- cation-codoped polar orthorhombic ZrO2 containing Y (12.5% of cation sites) and W (6.25% of cation sites), stress-free, one quasi-random Zr26Y4W2O64 cell, uniform polarization reversal with oxygen crossing the cation planes, through Pbcm: LDA (remark: not checked against measurements) ferroelectric switching energy barrier 144.6 meV per formula unit, energy of the switched state relative to the initial state, with the dopant sites unchanged 1.3 meV per formula unit, spontaneous polarisation along c, taken as half the switched charge 68.8 μC cm⁻²